Within rev-vdW-DF2, CH3O adsorbed on Mo(110) (in-plane cell area 1.12 nm²) (remark: the surface itself rearranges; at best metastable in rev-vdW-DF2; a forced packing, past saturation) is found to have a mean energy of formation per adspecies at a surface density of 13.4 nm⁻², relative to CH4(g), H2O(g) and H2(g) of 0.79 eV.